Simulation summary

| compound | space group | system | measured | functional | result |
|---|---|---|---|---|---|
| TaSi4C3Ge2 | R3m | - | - | rev-vdW-DF2 | atomic volume 14.2 A^3/atom |
| FeNi4S8 | No. 166 | - | - | LDA | net spin moment 0.16 μB per atom |
| alpha-aluminium fluoride | - | - | static permittivity = 6 | PBEsol | static dielectric constant 4.9 |
| HfN4Ti2Zr | No. 47 | +2.4% (100) biaxial strain | - | PW91 | electronic DOS in a window of about ±0.2 eV centered on the Fermi energy 0.418 states/eV per atom |